Simulation summary

At the DFT (LDA) level, TiSiC2 (P6_3mc) shows a CBM effective mass of 0.34 m0. At the DFT (LDA) level, Ag2HgSiS3Se (Cm) (remark: doubtful: the gap is so narrow that the bands may be inverted) shows a CBM effective mass of 0.11 m0. At the DFT-PBEsol level, ordered Al2S2Se0.5Te0.5 (C2/m) shows a CBM effective mass of 0.36 m0. At the PBEsol+D3 level, C16H14IN3S2 (P1) (4.5 GPa) shows a CBM effective mass of 2.30 m0.